DFT results

PBE predicts that ScFe2S4 (C2/m, monoclinic) has a heat of formation of -0.89 eV atom⁻¹. r2SCAN+rVV10 predicts that CdGa4Sb4S (R3m) has a heat of formation of -0.31 eV atom⁻¹. r2SCAN+D4 predicts that CuCl2 (Pnnm) has a heat of formation of -0.77 eV atom⁻¹. In experiments on CuCl2 (C2/m), the formation enthalpy is -220.1 kJ/mol (298 K). r2SCAN+U gives CrMnLi3O5 (C2/m, monoclinic) a heat of formation of -2.27 eV atom⁻¹. r2SCAN+U predicts that Fe3LiO4 (C2/m, monoclinic) has a heat of formation of -1.67 eV atom⁻¹. PBE predicts that villiaumite (NaF) has a heat of formation of -2.71 eV atom⁻¹. Experiment gives it a formation enthalpy of -571 kJ/mol (298 K). r2SCAN+U predicts that CoNiO2 (R-3m, rhombohedral) has a heat of formation of -1.23 eV atom⁻¹. r2SCAN gives TiOs2Ge (Fm-3m, cubic) a heat of formation of -0.43 eV atom⁻¹. r2SCAN predicts that TlCd2Mg (Fm-3m, cubic) has a heat of formation of 0.10 eV atom⁻¹. r2SCAN+D4 gives CdO2H2 (Pmn2_1, orthorhombic) a heat of formation of -1.16 eV atom⁻¹. When CdO2H2 (hexagonal, P-3m1) is measured, the formation enthalpy is -561 kJ/mol (298 K). r2SCAN predicts that U3O6F (Immm, orthorhombic) has a heat of formation of -3.63 eV atom⁻¹. r2SCAN gives Fe4ScP12 (Im-3, cubic) a heat of formation of -0.47 eV atom⁻¹. HSEsol gives cubic perovskite SnRbI3 a heat of formation of -0.94 eV atom⁻¹. r2SCAN predicts that Ni2Mo2Ta3C3 (I4/mmm, tetragonal) has a heat of formation of -0.37 eV atom⁻¹. r2SCAN+U gives K2Li3Mn4O10 (P1) a heat of formation of -1.99 eV atom⁻¹. r2SCAN+rVV10 gives In2Zn3S6 (P3m1, trigonal) a heat of formation of -0.81 eV atom⁻¹.